First-principles data

formula & space group & case & theory & remark & result \\
\hline
Ni3CuAl2 & Cmmm & neutral Ni vacancy (next to 4 Al, 4 Cu and 4 Ni), 36-atom cell & PBEsol & - & average DOS within approximately ±0.4 eV of the Fermi level 0.471 states/eV per atom \\
V3InO6 & R3 & - & HSE06 & doubtful: it includes the strain energy of another functional's geometry & mixing energy relative to In2O3 and V2O3 in the R-3c structure 19.02 meV per atom \\